Computed values

1. monoclinic ZrO2 (space group P21/c), Al on Zr's site next to Ga on Zr's site, charge -1, spin 1/2, about C1 symmetry, nucleus: Zr with 7 O at 2.05 to 2.35 Å, 4.89 Å from the atom with the most spin: DD-PBE0 on HSE06 geometries (remark: this charge is never the stable one) quadrupole coupling eQVzz/h of ⁹¹Zr -39.7 MHz, net spin on the atom (in its Voronoi cell) 0.001 electrons